Calculated properties

Calculations on a Pd_Ge center in diamond-cubic Ge (Fd-3m, No. 227) (total spin moment of 0 μB in the 0 charge state and 1 μB in the -1 charge state) with HSE06 (remark: the spin is unsure) yield a (0/−) CTL above the VBM of 0.45 eV and a (0/−) CTL below the CBM of 0.34 eV.

With RPBE, we obtain for the (C_S + F_S) complex in molybdenite (MoS2) (P63/mmc, No. 194) (2H polytype, at the measured lattice, charge 0, C3v symmetry, local vibrational mode: the 2nd highest of 2, 2-fold degenerate) a harmonic wavenumber of 628 cm-1.

Calculations on GaN, layered hexagonal, buckling suppressed by constraint, Gd dopant on 33.3% of cation sites (Ga32Gd16N48 SQS supercell, one configuration, coherent with wurtzite (0001) at +1% biaxial strain) with r2SCAN+rVV10 yield a volume per cation site of 26.61 Å3, a c/a lattice parameter ratio of 1.512 and an average biaxial film stress σ_f (compressive negative) of -8.6 GPa.

Calculations on interstitial H near the interface of SiO2 on Ge(001) (0.4 Å into the amorphous SiO2 from interface 2, bonded to 1 O at charge +1, bonded to 1 O at charge -1) with TASK (remark: one site in one model; includes a wider rearrangement of the stack; its rebonding leaves an atom further out short of a bond; the H stays a proton, with its electrons on the stack's own atoms; its depth differs with its charge; the same calculation in HSE06 missed its lab check) yield an effective correlation energy U for defect charge q = 0 of -0.81 eV.

With HSE06 on r2SCAN+rVV10 geometries, we obtain for P21/c HfO2 with 3.12% of the cations replaced by Mg, charge-balanced by O vacancies at 1.56% site concentration (polar-phase (001) in-plane lattice, ε_∥ = +2%, this phase in its lowest-energy epitaxial orientation, single quasirandom Hf31MgO63 supercell) (remark: not checked against measurements) an energy relative to the polar o-phase (Pca2_1) film of -93.2 meV per formula unit.

With r2SCAN+rVV10, we obtain for a 2-atom antimony nucleus on the clean GaAs(110) surface (most favorable stacked or standing-up configuration) a d_min(Sb-Sb) in the cluster of 2.50 Å, a d_min to surface Ga of 2.82 Å, a q_B(cluster) of 0.02 e, a m_s of the cluster (Hirshfeld, net) of 0.0 Bohr magnetons and a cluster–substrate binding energy excluding the relaxation of the detached cluster (positive = bound) of 0.79 eV.

With rev-vdW-DF2//r2SCAN+rVV10, we obtain for the reaction N(g) → N(surface) on initially bare InP(110), after adsorbing 1.4 N per nm² (1.47 nm² cell) (remark: r2SCAN+rVV10 missed its lab check on metals; a rebuilt layer, which a real surface needn't reach; this coverage is unstable against its neighbours, or a lower structure was missed) a coverage-averaged reaction energy, 0 → this coverage of -4.47 eV.

With B3LYP-D4/C-PCM, we obtain for the aqueous cleavage of the Si-O bond of Si(OH)3-OB(OH)3⁻ (a cluster model of borosilicate glass) by OH⁻ with N(CH3)4⁺ (1 M pre-complexed etchant, +3 explicit H2O, associative route) (remark: this method missed its lab check) a Gibbs free energy rise ΔG (25 °C, between the two barrier-defining points of ωB97M-V) of 79.5 kJ/mol.

With HSE06 on r2SCAN geometries, we obtain for an O atom (bonded to 3 In and 1 Zn; 3.45 Å from the defect) at an O vacancy holding one H (charge +1; as H on metal; the missing O was bonded to 2 In and 1 Ga; nearest metals In at 1.8 Å, In at 2.2 Å, Ga at 2.8 Å, In at 3.2 Å and In at 3.6 Å) in amorphous In-Ga-Zn oxide (In:Ga:Zn = 10:1:1) (remark: such values missed their lab check; a learned potential made the glass) a C_Q (e²qQ/h) of ¹⁷O of -4.94 MHz.

Calculations on an isolated B adatom on Os(0001) with transition-state theory on PBEsol with r2SCAN+rVV10's prefactor (remark: the same calculation in r2SCAN+rVV10 missed its lab check on barriers) yield a Γ_hop per path in the easiest direction at 25 °C of 340 s⁻¹, a Γ_hop per path in the easiest direction at 100 °C of 43000 s⁻¹, a Γ_hop per path in the easiest direction at 250 °C of 1.1e+07 s⁻¹ and a Γ_hop per path in the easiest direction at 400 °C of 2.3e+08 s⁻¹.

Calculations on an In atom (bonded to 5 O and 1 H; to 6 O without the defect; 2.08 Å from the defect) at an O vacancy with one H 3.3 Å away (charge -1; as H on metal; the missing O was bonded to 3 In and 1 Zn; the metals nearest to the vacant site are In at 1.7 Å, In at 2.1 Å, In at 2.5 Å, In at 2.7 Å and Zn at 3.7 Å) in amorphous In-Ga-Zn-O (In:Ga:Zn = 3:1:2) with r2SCAN (remark: not checked against measurements; a learned potential made the glass; it may ionize in a larger cell; metals trap two of the electrons, and in HSE06 such forms are almost never as stable as charge +1; without the cell's charged background, about 0.2 eV higher per unit of positive charge; with the core hole its sign may differ) yield an initial-state In 1s core-level shift (CLS) from the mean In binding energy in the defect-free film of -0.13 eV and an initial-state contribution to the In 1s binding energy shift, referenced to the same atom with no defect present of 0.25 eV.

Calculations on an O atom (bonded to 3 Al at 1.79 to 1.94 Å; 2.8 Å from the defect's centre; 4.5 Å into the amorphous Al2O3 from the interface) at an O vacancy with added N (charge -1; 2.6 Å into the amorphous Al2O3 from the interface) in a stack of amorphous Al2O3 on amorphous InGaZnO4 with PBEsol ΔSCF on HSE06 geometries (remark: atoms' shifts narrowly missed their lab check; one small model of the interface; includes a wider rearrangement of the stack) yield an O 1s chemical shift from the average binding energy in the bulk-like region of the amorphous Al2O3 in the absence of the defect of -0.16 eV, an initial-state component of the O 1s binding-energy shift, referenced to the average peak position inside the pristine a-Al2O3 of 0.01 eV and an O 1s CLS, screening part (ref. mean line inside defect-free a-Al2O3) of -0.17 eV.

Calculations on the reaction Ta(CH3)3(NH2)Cl2* → Ta(CH3)3(NH)Cl2* + H* on N-terminated ε-TaN(10-11) with r2SCAN+rVV10//rev-vdW-DF2 (remark: the same calculation in rev-vdW-DF2 missed its lab check; a bond is so stretched that an adsorbate may be little more than its pieces; a pose with a barely broken bond is lower) yield a barrier height from the adsorbed reactant to the transition state of 2.31 eV.

With r2SCAN ΔSCF on r2SCAN+rVV10 geometries, we obtain for a surface Al atom (bonded to 8 Al, and to F of the adsorbate; 0.3 Å above the adsorbate-free surface's top heavy atom; one of 2 alike) beside the adsorbed product of the step WF6 → WF5* + F* on clean Al(111) (at a coverage of 0.91/nm²) (remark: its lab check passed, but had no case like this; the product may have lower forms) an Al 2p3/2 core-level binding energy relative to E_F (calibrated against one experimental peak) of 72.86 eV, a binding energy offset of the aluminum 2p3/2 photoemission peak from the substrate's own peak of 0.21 eV, an initial-state part of BE(Al 2p3/2) − BE(substrate Al 2p3/2) of -0.09 eV and an Al 2p3/2 core-level shift from the substrate line (final-state part only) of 0.30 eV.

Calculations on the reaction MoI4* → MoI3* + I* on Si-terminated tetragonal MoSi2(112) precovered with 16.9 Si per nm² (1.24 nm² cell) with harmonic transition-state theory on r2SCAN+rVV10//rev-vdW-DF2 (remark: the same calculation in rev-vdW-DF2 missed its lab check on clean surfaces' barriers; the surface itself rearranges; the layer rearranges into a lower form than its reference; the layer has a lower arrangement that the search missed; counts from the reactant's rearranged layer; may be too fast, as any rise to the separated fragments isn't counted) yield a decadic logarithm of the forward rate coefficient in s⁻¹ at 200 °C of 9.9, a decadic logarithm of the forward rate coefficient in s⁻¹ at 300 °C of 10.4 and a decadic logarithm of the forward rate coefficient in s⁻¹ at 400 °C of 10.7.

With r2SCAN molecular dynamics, we obtain for the recoil ejection of Hf from the surface of monoclinic HfO2(-111), starting from the bare surface, with 2 Cl put in place of O at 0.8 per nm² (kick along the outward normal to the Hf atom, which has 5 Hf-O and 2 Hf-Cl bonds to the surface and lies 1.77 Å below the highest atom, 1.31 nm² cell at 0 K, one trajectory after a recoil of 25.53 eV, the departing fragment being the kicked atoms with any ligands that hung on them, less any that have broken away) a decelerating force on the departing fragment at 9.94 fs of 6.27 eV/Å, a decelerating force on the departing fragment at 21 fs of 8.58 eV/Å, a decelerating force on the departing fragment at 33.33 fs of 7.63 eV/Å, a decelerating force on the departing fragment at 44.9 fs of 7.66 eV/Å, a decelerating force on the departing fragment at 61.12 fs of 8.59 eV/Å and a decelerating force on the departing fragment at 80.46 fs of 2.73 eV/Å.